At the r2SCAN+rVV10 level, ZrO$_2$:Ce (Pca2₁, Ce on 6.25% of cation sites) ((111) film, -3% biaxial strain, one Zr$_{30}$Ce$_2$O$_{64}$ SQS) shows an effective coordination number of Ce of 6.8, a mean bond length of Ce of 2.249 Å, an effective coordination number of Zr of 6.7, a mean bond length of Zr of 2.126 Å, an effective coordination number of O of 3.4 and a mean bond length of O of 2.131 Å.
According to r2SCAN+rVV10, HfO$_2$, tetragonal, S.G. P42/nmc, 6.25% of cation sites occupied by Ce (Hf$_{30}$Ce$_2$O$_{64}$ SQS supercell, one configuration, matched to the polar phase's (111) plane at -2% biaxial strain, own lowest-energy orientation) (remark: the tetragonal cell is distorted, and is tetragonal only on average) has an effective coordination number of Ce of 7.0, a mean bond length of Ce of 2.285 Å, an effective coordination number of Hf of 6.3, a mean bond length of Hf of 2.122 Å, an effective coordination number of O of 3.2 and a mean bond length of O of 2.132 Å.
At the r2SCAN+rVV10 level, Hf$_{0.5}$Zr$_{0.5}$O$_2$:Ce (Pca2₁, Ce on 6.25% of cation sites) ((001) film, +3% biaxial strain, one Hf$_{15}$Zr$_{15}$Ce$_2$O$_{64}$ SQS) shows an effective coordination number of Ce of 6.6, a mean bond length of Ce of 2.288 Å, an effective coordination number of Hf of 6.4, a mean bond length of Hf of 2.145 Å, an effective coordination number of Zr of 6.4 and a mean bond length of Zr of 2.158 Å.
At the r2SCAN+rVV10 level, ZrO$_2$, tetragonal, S.G. P42/nmc, 12.5% of cation sites occupied by Ce (Zr$_{28}$Ce$_4$O$_{64}$ SQS supercell, one configuration, matched to the polar phase's (111) plane at 0% biaxial strain, own lowest-energy orientation) shows an effective coordination number of Ce of 7.5, a mean bond length of Ce of 2.295 Å, an effective coordination number of Zr of 6.6, a mean bond length of Zr of 2.161 Å, an effective coordination number of O of 3.3 and a mean bond length of O of 2.175 Å.
At the r2SCAN+rVV10 level, ZrO$_2$, tetragonal, S.G. P42/nmc, 3.12% of cation sites occupied by Ce (unstressed, disorder represented by a single Zr$_{31}$CeO$_{64}$ quasirandom cell) shows an effective coordination number of Ce of 7.6, a mean bond length of Ce of 2.290 Å, an effective coordination number of Zr of 6.7, a mean bond length of Zr of 2.157 Å, an effective coordination number of O of 3.3 and a mean bond length of O of 2.161 Å.
According to r2SCAN+rVV10, non-polar orthorhombic (Pbcn) HfO2 with Ce on 12.5% of the cation sites, with the dopants clustered on neighbouring sites (stress-free, Hf28Ce4O64 cell) has an effective coordination number of Ce of 6.0, a mean bond length of Ce of 2.247 Å, an effective coordination number of Hf of 5.8, a mean bond length of Hf of 2.084 Å, an effective coordination number of O of 2.9 and a mean bond length of O of 2.099 Å.
According to r2SCAN+rVV10, antipolar orthorhombic (Pbca) Hf0.5Zr0.5O2 with La on 12.5% of the cation sites, Ce on 6.25% of the cation sites and compensating vacancies on 3.12% of the O sites (stress-free, one quasi-random Hf13Zr13La4Ce2O62 cell) (remark: the antipolar phase is strongly distorted) has an effective coordination number of Ce of 7.4, a mean bond length of Ce of 2.324 Å, an effective coordination number of O of 3.3 and a mean bond length of O of 2.165 Å.